Calculated properties

## HfVPtTe6 (P3m1)
PBE+D3(BJ) results
a: 3.902 angstrom
unit-cell parameter c: 17.75 angstrom
mass per unit volume: 8.440 g/cm3
average nearest-neighbour interatomic distance: 2.756 angstrom
shortest bond length from Pt to its first coordination sphere: 2.666 angstrom
longest Pt–neighbour distance in the first coordination sphere: 2.670 angstrom

## In3GaSe4 (P3m1)
PBE+D3(BJ) results
a: 3.963 angstrom
unit-cell parameter c: 16.59 angstrom
mass per unit volume: 5.372 g/cm3
average nearest-neighbour interatomic distance: 2.616 angstrom
shortest bond length from In to its first coordination sphere: 2.627 angstrom
longest In–neighbour distance in the first coordination sphere: 2.789 angstrom